Calculated properties

1. α-cristobalite SiO2(101) with 4.9 single silanols per nm², reaction O-InEt2* + H2O → O-InEt(OH)* + C2H6 (co-reactant's ligand exchange; following O-H* + InEt3 → O-InEt2* + C2H6; the grafted In is bonded to one O and one OH of the surface), 1.63 nm² cell: transition-state theory on HSE06-D3(BJ)//r2SCAN+rVV10 with a CCSD(T) cluster correction (remark: r2SCAN+rVV10 missed its lab check on barriers) log10 of the reaction rate per free site (s⁻¹) from the gas phase at 1 Torr and 100 °C -5.0, log10 of the reaction rate per free site (s⁻¹) from the gas phase at 1 Torr and 200 °C -3.5, log10 of the reaction rate per free site (s⁻¹) from the gas phase at 1 Torr and 300 °C -2.5, log10 of the reaction rate per free site (s⁻¹) from the gas phase at 1 Torr and 400 °C -1.8, common logarithm of the rate coefficient in s⁻¹ for reaction from the adsorbed state at T = 100 °C -4.0, common logarithm of the rate coefficient in s⁻¹ for reaction from the adsorbed state at T = 200 °C -0.6
2. diamond(100)-(2×1):H, one H on each dimer atom, etch step (*C)2CH2 + H(g) → (*C)CH3 + *C• (H• breaking the C-C back bond; once the site has reacted with 1 H2), in-plane supercell area: 1.01 nm2: transition-state theory on ωB97M-V//r2SCAN+rVV10 with a CCSD(T) cluster correction (remark: this method missed its lab check on barriers; semilocal DFT tends to lower or remove radicals' barriers) log10 of the reaction rate per free site (s⁻¹) from the gas at 1 Torr and 25 °C -23.5, log10 of the reaction rate per free site (s⁻¹) from the gas at 1 Torr and 250 °C -11.3, log10 of the reaction rate per free site (s⁻¹) from the gas at 1 Torr and 600 °C -4.8
3. clean Cu(110), reaction H2O → OH* + H* (dissociative adsorption), 1.08 nm² simulation cell: transition-state theory on rev-vdW-DF2//r2SCAN+rVV10 (remark: r2SCAN+rVV10 missed its lab check on barriers) log10 of the reaction rate per free site in s⁻¹ from the gas at 1 Torr and 100 °C 0.4, log10 of the reaction rate per free site in s⁻¹ from the gas at 1 Torr and 200 °C 0.9, log10 of the reaction rate per free site in s⁻¹ from the gas at 1 Torr and 300 °C 1.2, log10 of the reaction rate per free site in s⁻¹ from the gas at 1 Torr and 400 °C 1.5, log10 of the rate coefficient in s⁻¹ for crossing the barrier out of the adsorbed state at 100 °C 4.5, log10 of the rate coefficient in s⁻¹ for crossing the barrier out of the adsorbed state at 200 °C 6.1
4. Si(110), with one H on each top Si atom, etch step (*Si)(*SiH)Si(OH)2 + H2O(g) → (*SiH)Si(OH)3 + *SiH (H2O breaking the Si-Si back bond; once the site has reacted with 1 H2O), 1.25 nm² cell: transition-state theory on HSE06-D3(BJ)//r2SCAN+rVV10 (remark: r2SCAN+rVV10 missed its lab check on barriers) log10 of the reaction rate per free site in s⁻¹ from the gas phase at 1 Torr and 25 °C -9.2, log10 of the reaction rate per free site in s⁻¹ from the gas phase at 1 Torr and 250 °C -4.0, log10 of the reaction rate per free site in s⁻¹ from the gas phase at 1 Torr and 600 °C -1.1, common logarithm of the rate coefficient in s⁻¹ for crossing the barrier from the adsorbed state at 25 °C -5.9, common logarithm of the rate coefficient in s⁻¹ for crossing the barrier from the adsorbed state at 250 °C 2.2, common logarithm of the rate coefficient in s⁻¹ for crossing the barrier from the adsorbed state at 600 °C 6.5
5. Ge(100)-2×1 with both atoms of every dimer capped by a single H, reaction Ge-H* + Si2Cl6 → Ge-Cl* + SiH(SiCl3)Cl2 (ligand's swap with surface hydrogen; SiCl3 = trichlorosilyl), 1.28 nm² simulation cell: transition-state theory on HSE06-D3(BJ)//r2SCAN+rVV10 (remark: not checked against measurements) log10 of the reaction rate per free site in s⁻¹ from the gas at 1 Torr and 100 °C -8.7, log10 of the reaction rate per free site in s⁻¹ from the gas at 1 Torr and 200 °C -6.8, log10 of the reaction rate per free site in s⁻¹ from the gas at 1 Torr and 300 °C -5.5, log10 of the reaction rate per free site in s⁻¹ from the gas at 1 Torr and 400 °C -4.6, log10 of the rate coefficient in s⁻¹ for crossing the barrier out of the adsorbed state at 100 °C -5.4, log10 of the rate coefficient in s⁻¹ for crossing the barrier out of the adsorbed state at 200 °C -1.6
6. H/AlN(0001), reaction GaCl(g) + H* → GaHCl* (insertion in a surface bond) at a surface Al atom, 3/4 ML H, 1.00 nm² supercell: transition-state theory on HSE06-D3(BJ)//r2SCAN+rVV10 (remark: not checked against measurements; a lower path may exist; other bonds change too) log10 of the reaction rate per free site in s⁻¹ from the gas at 1 Torr and 1100 °C 2.1, log10 of the reaction rate per free site in s⁻¹ from the gas at 1 Torr and 1350 °C 2.1, log10 of the reaction rate per free site in s⁻¹ from the gas at 1 Torr and 1600 °C 2.1
7. clean GaAs (110), reaction H2S(g) → SH* + H* (dissociative adsorption; SH goes to the Ga atom and H to the As atom) at two top atoms that face each other across a trough (bare Ga and bare As), 1.35 nm² simulation cell: transition-state theory on ωB97M-V//r2SCAN+rVV10 (remark: r2SCAN+rVV10 missed its lab check on barriers) log10 of the reaction rate per free site in s⁻¹ from the gas at 1 Torr and 400 °C 3.5, log10 of the reaction rate per free site in s⁻¹ from the gas at 1 Torr and 550 °C 3.2, log10 of the reaction rate per free site in s⁻¹ from the gas at 1 Torr and 700 °C 3.1, log10 of the rate coefficient in s⁻¹ for crossing the barrier out of the adsorbed state at 400 °C 9.1, log10 of the rate coefficient in s⁻¹ for crossing the barrier out of the adsorbed state at 550 °C 9.7, log10 of the rate coefficient in s⁻¹ for crossing the barrier out of the adsorbed state at 700 °C 10.2
8. 4H-SiC(0001) with every top-layer Si capped by one H, reaction Si-H* + WF6 → Si-WF5* + HF (ligand exchange on a hydrogen-ended surface), computational cell spanning 0.98 nm^2: transition-state theory on rev-vdW-DF2//r2SCAN+rVV10 (remark: not checked against measurements; a lower path may exist; on the hexagonally stacked one of this polytype's two terraces) log10 of the reaction rate per free site (s⁻¹) from the gas phase at 1 Torr and 100 °C -36.6, log10 of the reaction rate per free site (s⁻¹) from the gas phase at 1 Torr and 200 °C -28.5, log10 of the reaction rate per free site (s⁻¹) from the gas phase at 1 Torr and 300 °C -23.2, log10 of the reaction rate per free site (s⁻¹) from the gas phase at 1 Torr and 400 °C -19.4, common logarithm of the rate coefficient in s⁻¹ for reaction from the adsorbed state at T = 100 °C -27.9, common logarithm of the rate coefficient in s⁻¹ for reaction from the adsorbed state at T = 200 °C -19.4
9. clean InP(110), reaction In(CH3)3(g) → In(CH3)2* + CH3* (dissociative adsorption; In(CH3)2 goes to the P atom and CH3 to the In atom) at two bonded surface atoms (bare In and bare P), 1.47 nm² cell: transition-state theory on rev-vdW-DF2//r2SCAN+rVV10 (remark: r2SCAN+rVV10 missed its lab check on barriers; a barrierless path may exist; a lower path may exist; other bonds change too) log10 of the reaction rate per free site (s⁻¹) from the gas phase at 1 Torr and 550 °C 4.3, log10 of the reaction rate per free site (s⁻¹) from the gas phase at 1 Torr and 700 °C 3.8